transition-state theory with Eckart tunneling on r²SCAN-D4//ωB97X-D3(BJ) predicts that the gas-phase reaction Mo(CO)5 + Si(OH)2(OSiH3)2 → MoH(OSi(OH)(OSiH3)2)(CO)5 (second reactant: a molecular model of a geminal silanol; surface modeled: silica) (remark: not checked against measurements) has a log10 of the rate constant in cm³ molecule⁻¹ s⁻¹ (100 °C, high-pressure limit) of -24.3, a log10 of the rate constant in cm³ molecule⁻¹ s⁻¹ (200 °C, high-pressure limit) of -22.7, a log10 of the rate constant in cm³ molecule⁻¹ s⁻¹ (300 °C, high-pressure limit) of -21.6 and a log10 of the rate constant in cm³ molecule⁻¹ s⁻¹ (400 °C, high-pressure limit) of -20.7.
r²SCAN+rVV10 predicts that rutile TiO2 with 1 Sn for Ti in 8 formula units ((101) film clamped to the lattice of IrO2, space group P-1) (remark: not checked against measurements; for one orientation of the dopants) has a mean bond length of Ti of 1.949 Å, a shortest bond of Ti of 1.916 Å, an effective coordination number of Ti of 6, a largest displacement of Ti from its ideal site of 0.06 Å, a mean bond length of Sn of 2.032 Å and a shortest bond of Sn of 2.009 Å.